DFT results

an O vacancy holding one H in amorphous In-Mg oxide (In:Mg = 5:1), charge +1, with H bonded to In at 2.00 Å, In at 2.09 Å, In at 2.37 Å, and 2.62 Å from the nearest O | r2SCAN (remark: a learned potential made the glass; this method's wavenumbers just missed their lab check) | highest harmonic vibrational frequency of H 1035 cm^-1 | q_Bader(H) -0.50 e
O vacancy occupied by a single H atom in a-SnO₂, charge: -1, H–Sn bonds: 1.85 Å and 1.92 Å, nearest O to H: 2.62 Å | r2SCAN (remark: a learned potential made the glass; this method's wavenumbers just missed their lab check) | highest harmonic vibrational frequency of H 1553 cm^-1 | q_Bader(H) -0.41 e
interstitial hydrogen in amorphous tin zinc oxide (Sn:Zn = 1:2), charge state -1, H bonded to Sn (1.80 Å) and Zn (2.20 Å), closest O 2.46 Å away from H | r2SCAN (remark: a learned potential made the glass; this method's wavenumbers just missed their lab check) | highest harmonic vibrational frequency of H 1566 cm^-1
O vacancy with one H inside, in amorphous SnZnO (cation ratio Sn:Zn = 1:1), Sn–H configuration (1.76 Å), 2.71 Å between H and the closest O, charge state q = +1 | r2SCAN (remark: a learned potential made the glass; this method's wavenumbers just missed their lab check) | highest harmonic vibrational frequency of H 1664 cm^-1 | q_Bader(H) -0.40 e
interstitial hydrogen in amorphous indium antimony oxide (In:Sb = 5:1), In–H configuration (1.86 Å), 2.64 Å between H and the closest O, charge state q = -1 | r2SCAN (remark: a learned potential made the glass; this method's wavenumbers just missed their lab check) | highest harmonic vibrational frequency of H 1285 cm^-1 | q_Bader(H) -0.47 e
H at an interstitial site in amorphous In-Hf-Zn oxide (In:Hf:Zn = 3:1:2 at. ratio), charge state -1, H bonded to In (1.76 Å) and Hf (2.35 Å), closest O 2.66 Å away from H | r2SCAN (remark: a learned potential made the glass; this method's wavenumbers just missed their lab check) | highest harmonic vibrational frequency of H 1646 cm^-1 | q_Bader(H) -0.42 e
O vacancy with one H inside, in amorphous InTiO (cation ratio In:Ti = 5:1), charge state +1, H–Ti bond 1.84 Å, H–In bonds 2.12 and 2.18 Å, shortest H–O distance 2.46 Å | r2SCAN (remark: a learned potential made the glass; this method's wavenumbers just missed their lab check) | highest harmonic vibrational frequency of H 1396 cm^-1 | q_Bader(H) -0.52 e
interstitial hydrogen in amorphous indium germanium oxide (In:Ge = 5:1), charge state -1, H bonded to Ge (1.61 Å) and In (2.07 Å), closest O 2.36 Å away from H | r2SCAN (remark: a learned potential made the glass; this method's wavenumbers just missed their lab check) | highest harmonic vibrational frequency of H 1780 cm^-1 | q_Bader(H) -0.44 e